Simulation summary

| Formula | System | Theory | Remark | Ga 2p3/2 binding energy (referenced to the vacuum level of the adsorbate-free surface, calibrated to one measured line) [eV] |
|---|---|---|---|---|
| clean amorphous InGaZnO₄ surface | surface Ga atom (bonded to 4 O, and to N of the adsorbate; 2.0 Å below the adsorbate-free surface's top heavy atom) beside intact adsorbed Hf(NMe2)4, areal coverage of 0.86 per square nanometer | PBEsol ΔSCF on r2SCAN+rVV10 geometries | its lab check passed, but had no case like this; one small patch, and a learned potential made the glass; partly dissociated, with a bond stretched by over 18%; its calibration, in a metal, may not carry over | 1122.80 |